Compound; Space group; Method; Remark; Enthalpy of mixing ΔH_mix from the P2/m end members WMo and AlMo [meV atom⁻¹]
Al2WMo3; P2/m; EAM (force field); doubtful: the cell and its end members may not have kept one structure; 158.8